First-principles data

Task: estimate the r²SCAN with semicore states result for an O atom (bonded to 2 In and 1 Ga at 1.85 to 2.12 Å) in low-density amorphous InGaZnO4 (5.53 g/cm³) (melt-quench model no. 1, without defects) (remark: such values missed their lab check; a learned potential made the glass).
Answer: nuclear quadrupole coupling constant C_Q of ¹⁷O 6.45 MHz